1. GaN, N–Mn defect pair (Nᵢ–Mn_Ga), charge +1, spin 2, about Cs symmetry, nucleus: Mn with 5 N at 1.83 to 2.03 Å, part of the defect and with the most spin: DD-PBE0 on HSE06 geometries (remark: not checked against measurements; a state with opposed spins is lower; not HSE06's ground state) ⁵⁵Mn quadrupole coupling constant C_Q 47.0 MHz
2. 3C-SiC (space group F4̄3m), Mn substituting for Si (MnSi), 3C polytype, charge 0, spin 3/2, about Cs symmetry, nucleus: Mn with 4 C at 1.97 to 1.99 Å, part of the defect and with the most spin: PBEsol on HSE06 geometries (remark: not checked against measurements) ⁵⁵Mn quadrupole coupling constant C_Q -54.7 MHz